Simulation summary

NiSi in Pnma, random distribution of Ru on the Ni sublattice, 6.2 per 100 lattice sites, or 12% of the Ni sites by DFT (PBEsol) (remark: a cell changed shape, which a film might not allow) -> N(EF) 0.27 states/(eV atom)
Rh in Fm-3m, randomly placed F atoms on Rh sites, 12.0 per 100 lattice sites by LDA on PBEsol geometries (remark: the lattice partly rebuilt itself on relaxing) -> N(EF) 1.2 states/(eV atom)
IrSi in Pnma, freestanding NW (wire axis ∥ [100], D = 0.81 nm), 20 atoms per repeat, as Ir10Si10 by DFT (r2SCAN) (remark: partly reconstructed from the ideal cut) -> N(EF) (with broadening, EF within the gap) 0.230 states/(eV atom)
RuAl in Pm-3m, randomly placed Mg atoms on Ru sites, 2.8 per 100 lattice sites, or 6% of the Ru sites by r²SCAN on PBEsol geometries -> N(EF) 0.70 states/(eV atom)
Si2Ti in Fddd, self-supporting film (orientation (010), thickness 0.62 nm), with a the shortest axis and c the longest, 9 atomic layers, both faces Si-terminated and cut 0.72 Å above the next Ti layer, with 4.9 O atoms/nm² adsorbed in an ordered layer on the top face by DFT (r2SCAN) -> Fermi-level DOS normalized per conductor atom 0.348 states/(eV atom)
W in Im-3m, random distribution of Sn on the W sublattice, 6.0 per 100 lattice sites by r²SCAN on PBEsol geometries -> N(EF) 0.37 states/(eV atom)
Si2V in P6222, randomly located oxygen interstitial defects (O_i), 5.8 per 100 lattice sites, begun with parallel moments by r²SCAN on PBEsol geometries (remark: the interstitials may not be on their most stable site; not fully relaxed; this functional tends to overestimate metals' moments) -> N(EF) 0.42 states/(eV atom)
Al3Sc in Pm-3m, random distribution of Ti on the Sc sublattice, 12.0 per 100 lattice sites, or 48% of the Sc sites by LDA on PBEsol geometries -> N(EF) 0.37 states/(eV atom)
Al in Fm-3m, random distribution of Zn on the Al sublattice, 5.8 per 100 lattice sites by LDA on PBEsol geometries -> N(EF) 0.40 states/(eV atom)
Os in P63/mmc, self-supporting film (orientation (11-20), thickness 3.01 nm), 22 atomic layers by PBEsol on rescaled r²SCAN geometries (remark: functionals differ widely on its moments) -> N(EF) 0.810 states/(eV atom)
Ru2Al3 in I4/mmm, free-standing 1.86 nm thick (101) film, 31 atomic layers, both faces Al-terminated and cut 0.58 Å above the next Al layer by PBEsol + non-self-consistent spin-orbit coupling on rescaled r²SCAN geometries -> N(EF) 0.385 states/(eV atom)
Al3Os2 in I4/mmm, self-supporting film (orientation (110), thickness 0.44 nm), 2 atomic layers by PBEsol on rescaled r²SCAN geometries -> N(EF) 0.862 states/(eV atom)
AuAl2 in Fm-3m, free-standing 2.97 nm thick (110) film, 14 atomic layers by RPBE on rescaled r²SCAN geometries -> N(EF) 0.348 states/(eV atom)
PdSi in Pnma, freestanding NW (wire axis ∥ [001], D = 0.93 nm), 28 atoms per repeat, as Pd14Si14 by RPBE on rescaled r²SCAN geometries (remark: partly reconstructed from the ideal cut) -> N(EF) 0.212 states/(eV atom)
AlNi in Pm-3m, random distribution of Ga on the Al sublattice, 25.0 per 100 lattice sites, or 50% of the Al sites by r²SCAN on PBEsol geometries -> N(EF) 0.37 states/(eV atom)
TaN in Fm-3m, free-standing 0.64 nm thick (111) film, 5 atomic layers, both faces Ta-terminated by PBEsol + non-self-consistent spin-orbit coupling on rescaled r²SCAN geometries -> N(EF) 0.429 states/(eV atom)